Computed values

We ran DFT-HSE06 on Cu3FeSe4 (P-43m) and found that its maximum local spin moment is 3.518 Bohr magnetons.

We ran DFT-HSE06 on Hf1 Mo1 O8 V2 (Cmm2) and found that its maximum local spin moment is 1.424 Bohr magnetons.

When a (101̄0)-oriented surface of Ba1 O8 Ru1 V2 (P3̄m1) (4.8-Å-thick slab) is calculated with r2SCAN+D3(BJ)-ATM, the maximum local spin moment is 0.571 Bohr magnetons.

When a sheet of Cr2PdTe6 is calculated with r2SCAN+rVV10 (remark: doubtful: the moment doesn't fit the electron count, so bands are partly filled on this k-mesh), the maximum local spin moment is 3.080 Bohr magnetons.